{"formula": "chalcopyrite CuInSe2", "case": "at a temperature of 300 K", "xc": "DFT-r2SCAN", "median heat-carrier MFP [nm]": 290, "median speed of heat-carrying phonons [km s⁻¹]": 2.1, "τ_median of heat-conducting phonons [ps]": 120}
{"formula": "YScO2Te", "sg": "P21/m", "case": "at a temperature of 300 K", "xc": "DFT-r2SCAN", "median heat-carrier MFP [nm]": 29, "median speed of heat-carrying phonons [km s⁻¹]": 2.6, "τ_median of heat-conducting phonons [ps]": 11}
{"formula": "BaGd2Se4", "sg": "Pnma", "case": "at a temperature of 300 K", "xc": "r2SCAN+rVV10", "median heat-carrier MFP [nm]": 26, "median speed of heat-carrying phonons [km s⁻¹]": 1.8, "τ_median of heat-conducting phonons [ps]": 13}
{"formula": "SrCu2O3", "sg": "Cmmm", "case": "at a temperature of 300 K", "xc": "DFT-r2SCAN", "median heat-carrier MFP [nm]": 20, "median speed of heat-carrying phonons [km s⁻¹]": 3.2, "τ_median of heat-conducting phonons [ps]": 6.2}
{"formula": "SrCuAs", "sg": "P63/mmc", "case": "at a temperature of 300 K", "xc": "DFT-r2SCAN", "median heat-carrier MFP [nm]": 24, "median speed of heat-carrying phonons [km s⁻¹]": 2.4, "τ_median of heat-conducting phonons [ps]": 9.9}
{"formula": "CaCr2O4", "sg": "Pmmn", "case": "at 600 K", "xc": "r2SCAN+U", "median heat-carrier MFP [nm]": 25, "median speed of heat-carrying phonons [km s⁻¹]": 4.5, "τ_median of heat-conducting phonons [ps]": 4.8}
{"formula": "CdAl4Sb4S", "sg": "R3m", "case": "at a temperature of 600 K", "xc": "r2SCAN+rVV10", "median heat-carrier MFP [nm]": 43, "median speed of heat-carrying phonons [km s⁻¹]": 2.3, "τ_median of heat-conducting phonons [ps]": 18}
{"formula": "ordered Hg0.5Cd0.5S", "sg": "Pmn21", "case": "at a temperature of 300 K", "xc": "r2SCAN+rVV10", "median heat-carrier MFP [nm]": 6.2, "median speed of heat-carrying phonons [km s⁻¹]": 1.2, "τ_median of heat-conducting phonons [ps]": 4.3}